| Formula | Space group | Case | Theory | Volume [Å³/atom] |
|---|---|---|---|---|
| Mo₆GaGe | Pm3̄ | - | SCAN | 14.9 |
| MgIn₂Se₄ | I4̄2m | -0.8% isotropic strain within the (110) plane | WC | 27.4 |
| SrRuNi | Imma | - | r2SCAN meta-GGA | 17.9 |
| LaCoAgSi2 | F222 | - | DFT (PBEsol) | 17.4 |